We ran DFT-PBEsol on hexagonal Th2CoAu3 (P-6m2) (remark: doubtful: the cell and its end members may not have kept one structure) and found that its mixing energy relative to ThAu2 and ThCo2 in the P6/mmm structure is 151.8 meV per atom.